PBE predicts that antifluorite dilithium sulfide [No. 225] has a Γ-point frequency of the computational cell's topmost phonon branch of 498.6 cm⁻¹.
Stillinger-Weber (force field) gives Hg2TeSe [No. 115] a Γ-point frequency of the computational cell's topmost phonon branch of 205.3 cm⁻¹ and a ΔH_mix relative to HgTe (F-43m) and HgSe (F-43m) of 8.210 meV atom⁻¹.
PBEsol predicts that RbO [No. 71] has a Γ-point frequency of the computational cell's topmost phonon branch of 841.6 cm⁻¹.
PET-OMAD-S (machine-learned potential) gives InGaPAs [No. 8] a Γ-point frequency of the computational cell's topmost phonon branch of 311.6 cm⁻¹.
PBE predicts that Na3LiC2O6 [No. 8] has a Γ-point frequency of the computational cell's topmost phonon branch of 1445 cm⁻¹.
PBEsol gives Cd4TeSe3 [No. 215] a Γ-point frequency of the computational cell's topmost phonon branch of 177.4 cm⁻¹ and a ΔH_mix relative to CdTe (F-43m) and CdSe (F-43m) of 10.59 meV atom⁻¹.
GFN1-xTB (tight binding) gives Pb2TeSe [P4/mmm] a Γ-point frequency of the computational cell's topmost phonon branch of 115.5 cm⁻¹.
MACE-MPA-0 (machine-learned potential) gives an isolated sheet of Ge4Se3S (remark: doubtful: it relaxed to a cell whose proportions differ from the given one's by over 8%) a Γ-point frequency of the computational cell's topmost phonon branch of 261.3 cm⁻¹ and a mixing enthalpy ΔH_mix with respect to GeSe and GeS in the same 2D structure of 1.207 meV atom⁻¹.
r2SCAN predicts that Al3GaP4 [P-43m] has a Γ-point frequency of the computational cell's topmost phonon branch of 439.1 cm⁻¹ and a ΔH_mix relative to AlP (F-43m) and GaP (F-43m) of 2.593 meV atom⁻¹.
r2SCAN predicts that Li2CuMoWO8 [P1] has a Γ-point frequency of the computational cell's topmost phonon branch of 897.3 cm⁻¹, a max. atomic spin moment ms of 0.680 μ_B and a ΔH_mix relative to Li2CuW2O8 (P-1) and Li2CuMo2O8 (P-1) of 0.791 meV atom⁻¹.
SevenNet-l3i5 (machine-learned potential) predicts that Ba2SrPbHf4O12 [No. 139] has a Γ-point frequency of the computational cell's topmost phonon branch of 799.7 cm⁻¹ and a ΔH_mix relative to BaSrHf2O6 (P4/mmm) and BaPbHf2O6 (P4/mmm) of 0.411 meV atom⁻¹.
PBE predicts that InGa3Sb3As [No. 38] has a Γ-point frequency of the computational cell's topmost phonon branch of 217.2 cm⁻¹ and a ΔH_mix relative to InGa3Sb4 (Amm2) and InGa3As4 (Amm2) of 0.304 meV atom⁻¹.